Computed values

| Crystal | Space group | Method | Remark | Result |
|---|---|---|---|---|
| Ru-Fe-Pb compound Ru2FePb | Fm-3m, No. 225 | PBEsol | without LO-TO splitting | top optical phonon 194 cm-1 |
| lithium bismuth titanium oxide (LiBiTi2O6) | Pmm2, No. 25 | PBE | - | longest distance from Li to its first shell of neighbours 2.022 Å |